Computed values

With r2SCAN+D3(BJ), we obtain for Ca2In2S5 [P-3m1, trigonal] (under biaxial strain of -1.6% in the (0001) plane) a minimum optical phonon frequency ω_min at the Γ point (imaginary modes negative) of 28.07 cm-1.
With DFT (LDA), we obtain for GeTiV [P4/nmm, tetragonal] a mean density of states in a window of roughly ±0.2 eV centred on E_F of 0.562 states/eV per atom.
Calculations on ScInGa2N4 [C2/m] with hybrid DFT (HSE06) yield a calculated electronic band gap of 2.6 eV.
With rMS-RPBEl, we obtain for Sr2ScRuO6 [Fm-3m] (remark: not the ground state) a magnetization M of 0.3 μ_B/atom.
Calculations on ZrMoCN [P31m] with DFT (PBEsol) yield a bulk modulus B of 255 GPa.
Calculations on B2CO [I-42d] (at 10 GPa) with DFT (r2SCAN) yield a calculated lowest direct band-gap energy E_dir of 4.261 eV.
With DFT (PBEsol), we obtain for Au3MgMo2 [P4/mmm, tetragonal] a formation energy of 0.0 eV/atom.
With optB88-vdW, we obtain for ordered Hf0.5Zr0.5Se5 [Amm2, orthorhombic] a highest zone-center phonon frequency of the computed cell of 289.1 cm-1 and a ΔE_mix vs. Cmcm ZrSe5 and Cmcm HfSe5 of 0.065 meV per atom.
Calculations on AlGaN4Sc2 [P4/mmm, tetragonal] (at p = 5 GPa) with hybrid DFT (HSE06) yield a cell length a of 3.047 Å, a unit-cell parameter c of 8.646 Å, a mass per unit volume of 5.020 g cm⁻³, an average nearest-neighbor distance of 2.124 Å, a shortest bond length from N to its first coordination sphere of 2.093 Å and a distance from N to its farthest first-shell neighbor of 2.230 Å.
With DFT (PBEsol), we obtain for Zn4GeSe5 [I4] an elastic modulus C13 of 35.35 GPa, an elastic modulus C33 of 80.52 GPa, an elastic modulus C44 of 21.77 GPa, a VRH Poisson's ratio of 0.290, a longitudinal sound velocity v_l (polycrystalline) of 4.191 km/s and a transverse elastic wave velocity in the polycrystal of 2.279 km/s.
With PET-MAD-S 1.6 (machine-learned potential), we obtain for As3B7P2Sb2 [R3m, rhombohedral] an average volume per atom of 14 Å³ per atom.
Calculations on Al2BiInP2 [Cm, monoclinic] with DFT (r2SCAN) yield a Bi-site bond length averaged over the 4 nearest neighbours of 2.738 Å.